When V4NaO10 in C2/m is calculated with r2SCAN, the net moment is 0.07 μB per atom.